| compound | symmetry | case | functional | remark | result | experiment |
|---|---|---|---|---|---|---|
| Ag | Fm-3m | P = 6 GPa | WC | - | electronic density of states near the Fermi level (within about 0.2 eV) 0.255 states/eV per atom; average vF 14.41 10⁵ m/s | - |
| rock-salt SnAs | Fm-3m | - | DFT-PBE | - | electronic density of states near the Fermi level (within about 0.2 eV) 0.337 states/eV per atom; average vF 14.24 10⁵ m/s; intraband plasma frequency ωp (isotropic average) 8.578 eV; ρ × λ (directional average) 9.620 10⁻¹⁶ Ω m² | - |
| hcp Os | - | under biaxial strain of +0.75% in the (0001) plane | DFT-r2SCAN | - | electronic density of states near the Fermi level (within about 0.2 eV) 0.558 states/eV per atom; average vF 8.130 10⁵ m/s; E(ε) − E(0) 4.313 meV atom⁻¹; avg. in-plane stress (+ = tension) 6.448 GPa | - |
| Ni3In2Bi2 | C2/m | under biaxial strain of -2.4% in the (010) plane | DFT-PBE | - | electronic density of states near the Fermi level (within about 0.2 eV) 0.503 states/eV per atom | - |
| ordered TiGaSn0.5Ge0.5 | P4mm | uniaxial [110] strain of +1% | DFT (LDA) | - | electronic density of states near the Fermi level (within about 0.2 eV) 0.673 states/eV per atom | - |
| Co2Pt3PdNi2 | Pmm2 | under biaxial strain of -2% in the (100) plane | DFT-PBE | - | electronic density of states near the Fermi level (within about 0.2 eV) 1.433 states/eV per atom; spin polarization ratio near the Fermi energy -66.49 %; highest spin moment of any atom 1.925 μ_B; E(ε) − E(0) 9.231 meV atom⁻¹; avg. in-plane stress (+ = tension) -5.560 GPa | - |
| WNbS4 | P-6m2 | - | rVV10 | - | electronic density of states near the Fermi level (within about 0.2 eV) 0.484 states/eV per atom | - |
| CsCl-type RuSi | Pm-3m | - | revPBE | - | electronic density of states near the Fermi level (within about 0.2 eV) 0.131 states/eV per atom | - |
| AuTa | P4/mmm | cell parameters taken from AuCu | DFT (LDA) | - | electronic density of states near the Fermi level (within about 0.2 eV) 0.680 states/eV per atom; average vF 6.153 10⁵ m/s | - |
| body-centered cubic Mo | - | - | DFT-PBEsol | - | electronic density of states near the Fermi level (within about 0.2 eV) 0.618 states/eV per atom; average vF 8.007 10⁵ m/s; Voigt–Reuss–Hill shear modulus 126.9 GPa; Young's modulus (Voigt–Reuss–Hill average) 330.4 GPa; elastic stiffness coefficient c11 491.4 GPa; elastic stiffness coefficient c12 172.2 GPa | shear modulus 116 GPa (bcc), Young's modulus 325 GPa (bcc, 298 K), C11 460 GPa (bcc), C12 176 GPa (single crystal, 293 K, ultrasonic) |
| Fe3NiB4 | Cm | uniaxial [100] strain of -0.5% | DFT-PBE | - | electronic density of states near the Fermi level (within about 0.2 eV) 0.624 states/eV per atom; spin polarization ratio near the Fermi energy -20.14 %; highest spin moment of any atom 1.068 μ_B; E(ε) − E(0) 0.152 meV atom⁻¹; uniaxial normal stress (compression negative) -1.286 GPa | - |
| Zr2Ta3N5 | I4/mmm | - | AM05 | - | electronic density of states near the Fermi level (within about 0.2 eV) 0.350 states/eV per atom | - |
| BC8 Sn | - | - | DFT-PBEsol | - | electronic density of states near the Fermi level (within about 0.2 eV) 0.353 states/eV per atom; energy relative to the diamond cubic phase 61.09 meV atom⁻¹ | - |
| CaCu5-type SrPt5 | - | - | DFT-PBEsol | - | electronic density of states near the Fermi level (within about 0.2 eV) 0.584 states/eV per atom | - |
| ordered Cd0.5Zn0.5O | P4/nmm | cell parameters taken from SnZnO2 | rev-vdW-DF2 | - | electronic density of states near the Fermi level (within about 0.2 eV) 0.277 states/eV per atom | - |
| InBTeF4 | F-43m | - | DFT-PBE | doubtful | electronic density of states near the Fermi level (within about 0.2 eV) 0.103 states/eV per atom | - |
| Ti2NbTa2C5 | R3m | uniaxial [0001] strain of -1% | LAK | - | electronic density of states near the Fermi level (within about 0.2 eV) 0.283 states/eV per atom | - |
| Co2NiCu | Pmm2 | -2.4% biaxial strain in the (001) plane | DFT-r2SCAN | - | electronic density of states near the Fermi level (within about 0.2 eV) 0.847 states/eV per atom; average vF 3.174 10⁵ m/s; spin polarization ratio near the Fermi energy -67.69 %; highest spin moment of any atom 1.897 μ_B; E(ε) − E(0) 14.26 meV atom⁻¹; avg. in-plane stress (+ = tension) -8.921 GPa | - |
| RuGe | P6_3/mmc | optimized from the NiAs prototype | DFT-PBEsol | - | electronic density of states near the Fermi level (within about 0.2 eV) 0.584 states/eV per atom; total energy with respect to the P213 structure 181.5 meV atom⁻¹ | - |
| CoPd3GeSi3 | Pm | - | DFT-r2SCAN | - | electronic density of states near the Fermi level (within about 0.2 eV) 0.265 states/eV per atom | - |
| WSe3 | Pm-3m | - | GFN1-xTB (tight binding) | - | electronic density of states near the Fermi level (within about 0.2 eV) 0.635 states/eV per atom; average vF 2.987 10⁵ m/s | - |
| Ba2HfMnO6 | P4/mmm | - | rSCAN | not the ground state; doubtful | electronic density of states near the Fermi level (within about 0.2 eV) 0.148 states/eV per atom; spin polarization ratio near the Fermi energy -5.95 % | - |
| Ta3Si5 | P4/mmm | P = 15 GPa | DFT-PBEsol | - | electronic density of states near the Fermi level (within about 0.2 eV) 0.741 states/eV per atom | - |
| B2 AuCd | - | - | DFT-PBEsol | - | electronic density of states near the Fermi level (within about 0.2 eV) 0.242 states/eV per atom; average vF 15.17 10⁵ m/s | - |
| MnFeGe4 | I422 | - | PW91 | - | electronic density of states near the Fermi level (within about 0.2 eV) 0.537 states/eV per atom | - |
| Ru2RhNi | Pmmm | - | AM05 | - | electronic density of states near the Fermi level (within about 0.2 eV) 1.344 states/eV per atom; average vF 3.283 10⁵ m/s | - |
| AgInBi | Imm2 | [010] axis strained by +2%, remaining dimensions unchanged | DFT-PBEsol | - | electronic density of states near the Fermi level (within about 0.2 eV) 0.436 states/eV per atom; average vF 9.317 10⁵ m/s; uniaxial normal stress (compression negative) 1.380 GPa | - |
| TaW | P2/m | - | DFT-r2SCAN | - | electronic density of states near the Fermi level (within about 0.2 eV) 0.730 states/eV per atom | - |
| MgAl2NbO6 | R32 | - | DFT (LDA) | - | electronic density of states near the Fermi level (within about 0.2 eV) 0.465 states/eV per atom | - |
| CoCu | Cmmm | P = 6 GPa | DFT-PBE | - | electronic density of states near the Fermi level (within about 0.2 eV) 0.981 states/eV per atom; average vF 3.314 10⁵ m/s; spin polarization ratio near the Fermi energy -66.69 %; highest spin moment of any atom 1.590 μ_B | - |
| Sn3Se4Te2 | P-3m1 | under biaxial strain of -1% in the (0001) plane | DFT-r2SCAN | doubtful: the k-mesh, or the interpolation on it, may be too coarse | electronic density of states near the Fermi level (within about 0.2 eV) 0.218 states/eV per atom | - |
| ordered Sn0.5Ge0.5Se2 | P-3m1 | - | DFT-r2SCAN | doubtful | electronic density of states near the Fermi level (within about 0.2 eV) 0.132 states/eV per atom | - |